crystal, space group, case, method, remark, result, lab value
CdCl6Pb2, "I4/mmm, tetragonal", -, r²SCAN, -, calculated band gap 2.7 eV, -
FeNiO6Ti2, "R3, rhombohedral", "(0001) biaxial strain, ε = -1%", PBE, -, volume 10 Å³/atom, -
AsGa3PSb, "Imm2, orthorhombic", in the unit cell of Al3PAsSb, PBEsol, -, calculated smallest direct gap 0.184 eV, -
BrKO3, "R3m, rhombohedral", -, PBEsol, without LO-TO splitting, highest zone-center phonon frequency 769 cm-1, -
CSi7, "Amm2, orthorhombic", "+1% strain along [010], no Poisson relaxation", PBEsol, -, "density of states within about 0.2 eV of the Fermi level 0.110 states/eV per atom; energy relative to the unstrained cell 1.083 meV/atom; uniaxial stress, positive in tension 2.092 GPa", -
CoFeSi4, "R-3m, rhombohedral", -, vdW-DF, -, density of states within about 0.2 eV of the Fermi level 0.643 states/eV per atom, -
LaO6Pb2Ta, "C2/m, monoclinic", -, revPBE, doubtful: it includes the strain energy of another functional's geometry, formation energy -2.2 eV/atom, -
Cd4Li2NiPt, "R-3m, rhombohedral", -, PBE, -, formation energy -0.3 eV/atom, -
BaPt5, "P6/mmm, hexagonal", -, rSCAN, -, density of states within about 0.2 eV of the Fermi level 0.539 states/eV per atom, -
ordered Hf0.25Zr0.75O2, "Pmm2, orthorhombic", -, PBEsol, -, volume 11 Å³/atom, -
ordered AlAs0.4Sb0.6, "I-4m2, tetragonal", "(001) biaxial strain, ε = +1%", SevenNet-l3i5 (machine-learned potential), -, "energy relative to the unstrained cell 1.141 meV/atom; mean in-plane stress, positive in tension 0.648 GPa", -
BaO9Pb2Sn3, "P4/mmm, tetragonal", -, PBE, -, volume 14 Å³/atom, -
ZrSnS2Se2, C2, -3% uniaxial strain along [010], PET-OMat-S (machine-learned potential), -, "energy relative to the unstrained cell 0.809 meV/atom; uniaxial stress, positive in tension -0.207 GPa", -
high cristobalite (silicon dioxide), -, -, r²SCAN, -, lattice constant a 7.403 Å; density 1.968 g/cm³; mean distance to the nearest neighbour 1.603 Å; shortest distance from Si to its first shell of neighbours 1.603 Å; longest distance from Si to its first shell of neighbours 1.603 Å, "a = 7.09 Å (β-cristobalite, high-temperature phase), density = 2.21 g/cm³ (β-cristobalite (high cristobalite), high-temperature phase, temperature not clearly stated)"
SnPt3Se8, C2/m, +2% biaxial strain in the (100) plane, PBE+D3(BJ), -, "density of states within about 0.4 eV of the Fermi level 0.239 states/eV per atom; energy relative to the unstrained cell 7.870 meV/atom; mean in-plane stress, positive in tension 2.974 GPa", -
PtS4Se2Ti2, "P-3m1, trigonal", -, r²SCAN+rVV10, doubtful: it includes the strain energy of another functional's geometry, formation energy -1.1 eV/atom, -